Calculated properties

Task: estimate the r²SCAN result for a neutral Al vacancy defect in orthorhombic AlAsGaN [P222_1, no. 17] (32 atoms/cell) (remark: doubtful: the result may have an error that comes from the set-up or the analysis).
Answer: mean outward shift of the defect site's first shell of neighbours 0.409 Å

Task: estimate the r²SCAN+rVV10 result for a substitutional Pt impurity in fcc Ag (Pt doping level: 12.5%).
Answer: density of states within about 0.4 eV of the Fermi level 0.246 states/eV per atom

Task: estimate the rVV10 result for a neutral Se-on-P antisite in AlPSe3 [C2/m] (30-atom cell).
Answer: net spin moment of the cell 1 μB and largest spin moment on one atom 0.211 μB

Q: What does r²SCAN give for monoclinic Ga5MgPt4 [Cm, no. 8]?
A: The mean distance from Mg to its 6 nearest neighbours is 2.726 Å and the mean distance from Ga to its 6 nearest neighbours is 2.648 Å.

Q: What does PET-OMAD-S (machine-learned potential) give for P substituting for S in Pb4SnSSe4 [R3m] (1 in 4)?
A: The substitution energy is 1.21 eV.

Task: estimate the SOGGA result for a (10-10)-oriented hexagonal Bi2SnZr6 surface [P-62m, no. 189] (6.7 Å thick film).
Answer: density of states within about 0.2 eV of the Fermi level 1.369 states/eV per atom

Q: What does SevenNet-0 (machine-learned potential) give for trigonal Al3O2SY9 [P-3m1, no. 164]?
A: The transverse speed of sound in a polycrystal is 2.577 km/s and the elastic Debye temperature is 300.3 K.

Task: estimate the HSE06 result for a neutral Pb interstitial in orthorhombic ClO3PbV [Pnma, no. 62] (48 atoms/cell).
Answer: calculated gap between filled and empty levels 2.361 eV, net spin moment of the cell 2 μB and largest spin moment on one atom 0.774 μB

Task: estimate the PBEsol result for a neutral Fe vacancy defect in trigonal CoFeNi2 [P-3m1, no. 164] (36-atom cell, μ_i = μ_i(pure element)).
Answer: formation energy 1.71 eV

Task: estimate the PBEsol result for tetragonal OsTa3 [P4/mmm, no. 123].
Answer: density of states within about 0.4 eV of the Fermi level 0.487 states/eV per atom

Task: estimate the r²SCAN result for Sc on the Ti site (site 2 of 2) in tetragonal AlFe2GaRh2Ti2 [P-4m2, no. 115] (site fraction 1/8).
Answer: lattice constant a 4.205 Å, lattice constant c 5.943 Å, mean distance from the doped site to its 8 nearest neighbours 2.616 Å and change in volume per atom 1.011 %

Q: What does PBEsol give for orthorhombic Cl2Cs2F3Zn [Cmmm, no. 65]?
A: The volume is 22.1 Å³ per atom.

Task: estimate the HSE06 result for the (010) surface of KAuCdS2 [P2/c] (5.3 Å film).
Answer: calculated smallest direct gap 3.007 eV

Q: What does r²SCAN give for monoclinic CSe3Tl2 [C2/c, no. 15]?
A: The formation energy is -0.01 eV per atom.

Task: estimate the SCAN result for Mg on the Na site (site 3 of 3) in rhombohedral Cl6InNa3 [R3, no. 146] (site fraction 1/9) (remark: doubtful: it includes the strain energy of another functional's geometry).
Answer: substitution energy 0.55 eV

Q: What does r²SCAN give for MgAl2Se3S [Cm] (remark: doubtful)?
A: The hole mass (harmonic mean over directions) is 0.780 m_e.